Simulation summary

TiC (Fm-3m), dissolved Au, rich limits set by the pure elements or spontaneous vacancies, ignoring other compounds
functional: r2SCAN meta-GGA
remark: this method missed its lab check
Q (V_C mechanism, equilibrium, Ti-rich, from the most stable site): 3.09 eV
equilibrium E_a for C-vacancy-assisted diffusion from the ground-state site, C-rich: 3.88 eV

zirconium carbide (#225), solute Ru atoms, element-rich limits at μ_i = μ_i(pure element) or where a vacancy formation energy reaches zero, other compounds neglected
functional: PBEsol on r2SCAN geometries
remark: the same calculation in r2SCAN missed its lab check
Q (V_C mechanism, equilibrium, Zr-rich, from the most stable site): 3.69 eV
equilibrium E_a for C-vacancy-assisted diffusion from the ground-state site, C-rich: 6.59 eV